triclinic B2 Pd13 in #2; r2SCAN; elastic constant (C44): 44.0 GPa; elastic constant (C55): 43.3 GPa; elastic constant (C66): 43.0 GPa; elastic constant (C14): -10.3 GPa; elastic constant (C15): 3.5 GPa; elastic constant (C16): 16.1 GPa
Fe2O(SO4)2 in C2/m; r2SCAN+U; elastic constant (C11): 119 GPa; elastic constant (C12): 51.8 GPa; elastic constant (C13): 21.1 GPa; elastic constant (C22): 258 GPa; elastic constant (C23): 60.8 GPa; elastic constant (C33): 49.1 GPa
monoclinic Cu(HSeO$_{3}$)$_{2}$·2H$_{2}$O in #14; r2SCAN+rVV10; elastic constant (C44): 19.1 GPa; elastic constant (C55): 18.8 GPa; elastic constant (C66): 23.2 GPa; elastic constant (C15): -1.0 GPa; elastic constant (C25): 1.2 GPa; elastic constant (C35): 1.3 GPa
hexagonal Ag6 Al1 Zn1 in #187; r2SCAN; elastic constant (C11): 149 GPa; elastic constant (C12): 103 GPa; elastic constant (C13): 72.7 GPa; elastic constant (C33): 173 GPa; elastic constant (C44): 18.2 GPa
orthorhombic ordered InAs$_{0.75}$P$_{0.25}$ in #25; r2SCAN+rVV10; elastic constant (C44): 40.1 GPa; elastic constant (C55): 40.1 GPa; elastic constant (C66): 19.2 GPa
orthorhombic Co1 In2 Y1 in #63; r2SCAN; elastic constant (C11): 100 GPa; elastic constant (C12): 53.4 GPa; elastic constant (C13): 88.0 GPa; elastic constant (C22): 112 GPa; elastic constant (C23): 36.2 GPa; elastic constant (C33): 126 GPa
orthorhombic Mn1 N1 in #59; r2SCAN; elastic constant (C11): 148 GPa; elastic constant (C12): 98.7 GPa; elastic constant (C13): 89.6 GPa; elastic constant (C22): 174 GPa; elastic constant (C23): 78.1 GPa; elastic constant (C33): 89.5 GPa
orthorhombic SnWO$_{4}$; r2SCAN; elastic constant (C44): 66.2 GPa; elastic constant (C55): 30.6 GPa; elastic constant (C66): 30.0 GPa